First-principles data

In$_{0.125}$Ga$_{0.875}$As$_{0.4375}$P$_{0.5625}$–Cd$_{0.625}$Zn$_{0.375}$S heterointerface (substrate: GaAs(110)) by HSE06 + SOC → valence band offset (first layer relative to the second layer) 1.261 eV, calculated bandgap of the first layer 1.611 eV, calculated bandgap of the second layer 2.442 eV
Au$_2$Ga/AlAs (110) contact by r²SCAN with HSE06 band edges (remark: this method failed its lab check) → φ$_{Bn}$ 1.12 eV, φ$_{Bp}$ 0.88 eV
RhSi on Si(110), with segregated Cl by r²SCAN → interfacial energy σ 0.98 J/m²
monolayer Bi2Se3 on Ru(10-11) by r²SCAN+rVV10 with HSE06 band edges (remark: the sheet didn't stay whole; this method failed a lab check: a barrier's change between two contacts, against spectra) → φ$_{Bp}$ 1.527 eV